Calculated properties

formula & space group & theory & hole eff. mass (directional harmonic avg.) [m₀] \\
\hline
NaKAuAs & No. 40 & r²SCAN & 0.739 \\
Cd2Mg5Te7 & No. 160 & GGA-PBEsol & 0.404 \\